r²SCAN predicts that rhombohedral ordered Sc0.5Al0.5N (R-3m, no. 166) (under 4 GPa pressure) has a mean atomic volume of 9.7 Å^3/atom.